{"compound": "O₂ on Rh(111) precovered with 1/2 ML O under -2% strain", "method": "HSE06 (our DFT code)", "O2 dissociation barrier [eV]": 1.2, "O2 dissociative adsorption energy [eV]": -1.09, "work function before O2 arrives [eV]": 6.64}
{"compound": "pathway for Al(CH₃) insertion into the H₃Si-PH₂ bond", "method": "CCSD(T) at the basis limit", "binding energy of the complex [kJ/mol]": 11.58, "insertion barrier [kJ/mol]": 50.76, "reaction energy [kJ/mol]": -140.92}
{"compound": "Σ5(310) molybdenum grain boundary with oxygen segregated to interstitial site 1 and carbon to both interstitial site 3 and the tight substitutional site", "method": "r2SCAN (our DFT code, on a learned potential's structure)", "specific resistance [fΩ m²]": 2.376}
{"compound": "Σ19(331) GB of Cu decorated with S in interstice 1", "method": "DFT (r2SCAN)", "excess volume [Å]": 1.21, "specific resistance [fΩ m²]": 0.915}
{"compound": "C for Si in plane 3 (site 2, with 2 Ge and 2 Si as neighbours) at a contact of amorphous Ti0.62(Si,Ge)0.38 on Si0.5Ge0.5, sample 1", "method": "HSE06+SOC", "segregation energy from the bulk [eV]": -0.35, "shift of the electron barrier [eV]": 0.052}
{"compound": "O/Ni(111) after exposure to 106 L of O₂ at 400 K", "method": "kinetic Monte Carlo on r2SCAN (VASP, hop ceiling: 0.3)", "oxygen coverage [ML]": 0.43}
{"compound": "Σ13(510) GB in Mo containing an interstitial O impurity in cavity 1", "method": "DFT (r2SCAN)", "segregation energy per defect [eV]": -2.24, "excess volume [Å]": 0.315}
{"compound": "Sb_Si defect coordinated to 3 Ge and 1 Si at site 1 in plane 3 of Si₀.₅Ge₀.₅/a-Ti₀.₅₀(Si,Ge)0.50 junction sample 7", "method": "HSE06+SOC", "segregation energy from the bulk [eV]": -0.58, "shift of the electron barrier [eV]": -0.970}
{"compound": "boron replacing silicon at site 4 (surrounded by 3 Ti and 3 Si) in atomic plane 1 of sample 13 of an amorphous Ti₀.₅₀Si₀.₅₀ contact on silicon", "method": "r2SCAN (our DFT code, unrelaxed)", "segregation energy from the bulk [eV]": -0.74, "shift of the electron barrier [eV]": 0.095}
{"compound": "Si hopping along Si⁰-Si¹⁺-O at a Si(110)/SiO2 interface, model B (entry 30: Si-Si 2.34 Å, Si-O-Si 133°)", "method": "hybrid DFT (HSE06)", "formation energy relative to the atom in crystalline Si [eV]": 3.47}
{"compound": "B jump across Si(II)-O-Si(IV) bridge no. 22 (bond angle 151°) in model B of the SiO₂/Si(001) interface carrying a total charge of +1", "method": "HSE06 (CP2K, on a learned potential's structure)", "migration barrier [eV]": 1.97}
{"compound": "oxygen on Os(0001), after 100 L of O2 at 300 K", "method": "r2SCAN (VASP)", "adsorption energy of the last O atoms [eV]": -1.89, "mean O adsorption energy [eV]": -2.34}
{"compound": "atomic oxygen on the Pt monolayer supported on Pd(111) at a strain of +2%", "method": "HSE06 (VASP, free layers: 2, k points: 12, layers: 4)", "O adsorption energy from 1/2 to 1 ML [eV]": 0.65}
{"compound": "oxygen on a monolayer of Rh on Ru(0001), after 30 L of O2 at 200 K", "method": "kinetic Monte Carlo on BEEF-vdW (VASP)", "oxygen coverage [ML]": 0.34}
{"compound": "Ga_Si defect coordinated to 1 Ge and 3 Si at site 1 in plane 2 of Si₀.₅Ge₀.₅/a-Ti₀.₆₂(Si,Ge)0.38 junction sample 3", "method": "r2SCAN (VASP, relaxed)", "segregation energy from the bulk [eV]": -0.3, "shift of the electron barrier [eV]": 0.112, "volume added by the dopant [Å³]": 0.528}
{"compound": "oxygen on a monolayer of Re on Mo(110) at -3% strain", "method": "the mean of r2SCAN and BEEF-vdW", "O adsorption energy at 1/4 ML [eV]": -3.22, "O adsorption energy from 1/4 to 1/2 ML [eV]": -3.03, "energy of swapping the top two layers under oxygen [eV/atom]": -0.26}